Computed values

At the DFT-HSE06 level, Ga2Na2SeTe3 (C2, #5) shows a theoretical band gap of 2.44 eV.

At the DFT-HSE06 level, Cd2SnO4 (Pbam) (+1.2% biaxial strain in the (100) plane) shows a theoretical band gap of 2.05 eV.

At the GFN1-xTB (tight binding) level, Si5CGe4 (I-4m2) (+3.6% shear strain between [110] and [001]) shows a theoretical band gap of 0.23 eV.

According to PBEsol0, MgKPCl6 (P312, #149) has a theoretical band gap of 4.77 eV.

At the HSEsol level, GaYTe2 (Amm2, #38) shows a theoretical band gap of 0.50 eV.

At the DFT-HSE06 level, Al3GaN2P2 (P3m1, #156) (biaxially strained by +3% in the (0001) plane) shows a theoretical band gap of 0.38 eV.

At the GW (G₀W₀@r2SCAN) level, Cu2CdSiS2Se2 (Fmm2) (at 2 GPa) shows a theoretical band gap of 1.55 eV.

At the vdW-DF3-opt1 level, BiFeLa3 (R3m, #160) (biaxially strained by -1% in the (0001) plane) shows a theoretical band gap of 0.00 eV.